* HfO2-covered Ge(001), O atom (bonded to 3 Hf at 2.06 to 2.19 Å; 3.7 Å from the defect's centre; 1.9 Å into the amorphous HfO2 from the interface) at a Ge dangling bond (backed by three Ge) (charge 0; spin moment 1 μB; 0.4 Å into the Ge from the interface) in a stack: PBEsol ΔSCF on HSE06 geometries (remark: atoms' shifts narrowly missed their lab check; one small model of the interface; includes a wider rearrangement of the stack) O 1s core-level shift in the initial-state approximation, relative to the average for atoms inside the amorphous HfO2 in the absence of the defect -0.42 eV, final-state term in ΔEB(O 1s), taking the interior mean of the defect-free amorphous HfO2 as zero -0.25 eV
* monoclinic HfO2, Lu-Cu pair (Lu_Hf–Cu_i), charge +2, atom: O with 1 Cu at 1.82 Å, 2 Hf at 2.18 Å and 1 Lu at 2.30 Å, 1.8 Å from the defect: r²SCAN ΔSCF (remark: such values missed their lab check) initial-state contribution to the O 1s core-level shift relative to the same site in the perfect crystal 1.65 eV
* α-cristobalite SiO2(101) with 4.9 single silanols per nm², O atom (in C9H17N2O3Zr; bonded to C and O; accepting an H bond from O; one of 2 alike) of the adsorbed product of the step O-Zr(C5H5)(NMe2)2* + O3 → O-Zr(NMe2)2(C5H5O3)* (earlier: ZrCp(NMe2)3 binds at O-H and loses NMe2 as HNMe2), coverage 0.61 per nm²: r²SCAN ΔSCF on r²SCAN+rVV10 geometries (remark: its lab check passed, but had no case like this; the product may have lower forms) O 1s CLS in the initial-state approximation, relative to the substrate peak 2.34 eV
* heterostructure of SiO2 on 4H-SiC with (11-20) substrate orientation, O atom (bonded to 2 Si at 1.63 Å with an angle of 131°; 2.2 Å from the defect's centre; 0.8 Å into the 4H-SiC from the interface) at a Si vacancy (charge -1; spin moment 1 μB; 2.2 Å into the 4H-SiC from the interface) in a stack: PBEsol ΔSCF on HSE06 geometries (remark: atoms' shifts narrowly missed their lab check; one small model of the interface; includes a wider rearrangement of the stack; atoms move off their sites) O 1s initial-state shift referenced to the same atom without the defect -0.61 eV, contribution of final-state screening to the oxygen 1s XPS shift compared with the same atom without the defect -0.09 eV
* bare wurtzite ZnO(10-10), surface O atom (bonded to Zn, and to W of the adsorbate; 2.0 Å above the adsorbate-free surface's top heavy atom) beside the adsorbed product of the step WF5* → WF4* + F* (earlier: WF6 dissociates at its bond to F), coverage 0.75 per nm²: r²SCAN ΔSCF on r²SCAN+rVV10 geometries (remark: its lab check passed, but had no case like this; the product may have lower forms) O 1s CLS in the initial-state approximation, relative to the substrate peak 1.14 eV
* hydroxylated α-Al2O3(0001) (15.3 bridging OH/nm²), O atom (in CH3AlClO3; bonded to 2 O; accepting an H bond from O) of the adsorbed product of the step O-AlMeCl* + O3 → O-AlCl(OOOMe)* (earlier: AlMe2Cl monomer binds at O-H and loses Me as CH4), 0.73 nm⁻² coverage: r²SCAN ΔSCF on r²SCAN+rVV10 geometries (remark: its lab check passed, but had no case like this; the product may have lower forms) O 1s CLS in the initial-state approximation, relative to the substrate peak 4.43 eV
* Si4O5N2-covered Si(001), O atom (bonded to 2 Si at 1.65 to 1.67 Å with an angle of 170°; 1.4 Å from the defect's centre; 2.5 Å into the amorphous Si4O5N2 from the interface) at an O vacancy with added F (charge 0; spin moment 1 μB; 2.1 Å into the amorphous Si4O5N2 from the interface) in a stack: PBEsol ΔSCF on HSE06 geometries (remark: atoms' shifts narrowly missed their lab check; one small model of the interface) O 1s initial-state shift referenced to the same atom without the defect 0.16 eV, contribution of final-state screening to the oxygen 1s XPS shift compared with the same atom without the defect -0.05 eV
* bare hexagonal La2O3(0001) surface, surface O atom (bonded to 3 La, and to C of the adsorbate; 0.4 Å above the adsorbate-free surface's top heavy atom) beside intact adsorbed hexafluoroacetylacetone (enol), 0.83 nm⁻² coverage: r²SCAN ΔSCF on r²SCAN+rVV10 geometries (remark: its lab check passed, but had no case like this; the substrate's O line converged slowly) O 1s CLS in the initial-state approximation, relative to the substrate peak 1.63 eV
* orthorhombic Hf0.5Zr0.5O2(100) on amorphous SiO2, O atom (bonded to 2 Hf at 2.06 to 2.36 Å and 2 Zr at 2.14 to 2.28 Å; 2.4 Å from the defect's centre; 5.4 Å into the orthorhombic Hf0.5Zr0.5O2 from the interface) at an O vacancy (charge +1; spin moment 1 μB; 4.5 Å into the orthorhombic Hf0.5Zr0.5O2 from the interface) in a stack: PBEsol ΔSCF on HSE06 geometries (remark: atoms' shifts narrowly missed their lab check; one small model of the interface; the alloy is an ordered stand-in) initial-state part of the O 1s CLS referenced to the defect-free o-Hf0.5Zr0.5O2 mean line 0.46 eV, final-state (screening) component of the O 1s binding-energy shift with respect to the mean peak position inside the orthorhombic Hf0.5Zr0.5O2 without the defect -0.09 eV